Calculated properties

crystal & case & theory & remark & net Mo growth per cycle (300 °C) [atoms/nm²] & net Si growth per cycle (300 °C) [atoms/nm²] \\
\hline
thermal ALD of MoSi2 on Si-terminated hexagonal MoSi2(10-11) from Mo((CH3)3CN)2(N(CH3)2)2, then SiH2I2 & doses: 10 Pa for 2 s then 100 Pa for 10 s, with 5 s purges & a mean-field microkinetic model on optB88-vdW//rev-vdW-DF2 (worse than guessing on published processes) & this model missed its lab check; growth from the precursor alone may be false; the model has no sink for the precursor's carbon, so any that stays limits growth; saturation is unsure, as dense layers rebuild the surface; no growth of MoSi2, with solid Si3N4 favoured; that may be false, as this functional puts deposition too far uphill; not yet steady & 0.013 & 0.026 \\